formula; symmetry; case; method; longitudinal elastic constant c_l (input to AMSET) [GPa]
Ba3TaP3O; Pnma; -; strained cells' stresses (r²SCAN+rVV10); 70
monoclinic CaMgGe₂O₆; C2/c, no. 15; -; strained cells' stresses (r²SCAN); 184
orthorhombic Na₂UTeO₇; Imma, no. 74; temperature: 900, bands: hse06, carriers: electrons, doping: 19; strained cells' stresses (r²SCAN); 127
CuBe2GaS4; I-42m; -; strained cells' stresses (r²SCAN); 162
tetragonal Cu₂MgSnTe₄; I-42m, no. 121; temperature: 900, bands: hse06, carriers: electrons, doping: 19; strained cells' stresses (r²SCAN+rVV10); 76
tetragonal ordered Hg₀.₅Cd₀.₅Te; P-4m2, no. 115; -; strained cells' stresses (r²SCAN+rVV10); 61
tetragonal AgCuCdSiTe₄; I-4, no. 82; -; strained cells' stresses (r²SCAN); 74
1T-ZrS2; P-3m1; temperature: 600, bands: hse06, carriers: holes, doping: 19; strained cells' stresses (r²SCAN+rVV10); 72
tetragonal GeSe₂; I-42d, no. 122; -; strained cells' stresses (r²SCAN); 38
chalcopyrite ZnGeP₂; -; -; strained cells' stresses (r²SCAN); 158
rhombohedral CsInI₂; R-3m, no. 166; temperature: 600, bands: hse06, carriers: electrons, doping: 19; strained cells' stresses (r²SCAN+rVV10); 21
rhombohedral CaGeSe₂; R-3m, no. 166; temperature: 900, bands: hse06, carriers: holes, doping: 19; strained cells' stresses (r²SCAN+rVV10); 110
orthorhombic CdBe₂Se₃; Cmc2₁, no. 36; temperature: 900, bands: hse06, carriers: electrons, doping: 19; strained cells' stresses (r²SCAN+rVV10); 119
rhombohedral Ca₂AsBr; R-3m, no. 166; -; strained cells' stresses (r²SCAN+rVV10); 68
Ga2TeS2; I41md; -; strained cells' stresses (r²SCAN+rVV10); 64
Zn2TaN3; Cmc21; -; strained cells' stresses (r²SCAN); 237
tetragonal Ba₂CuScO₄; P4/mmm, no. 123; -; strained cells' stresses (r²SCAN+U); 147
monoclinic Ba₂SrUO₆; P2₁/c, no. 14; -; strained cells' stresses (r²SCAN); 152
monoclinic BiInS₃; P2₁/m, no. 11; -; strained cells' stresses (r²SCAN+rVV10); 71
orthorhombic Sr₃TaAs₃O; Pnma, no. 62; -; strained cells' stresses (r²SCAN+rVV10); 81
orthorhombic Ba₃ThSe₇; Imm2, no. 44; -; strained cells' stresses (r²SCAN+rVV10); 72
Sr5As3Cl; P63/mcm; -; strained cells' stresses (r²SCAN+rVV10); 74
wurtzstannite Cu₂ZnGeS₄; -; -; strained cells' stresses (r²SCAN); 121
cubic CoSbS; P2₁3, no. 198; temperature: 600, carriers: electrons, doping: 19; strained cells' stresses (r²SCAN+rVV10); 252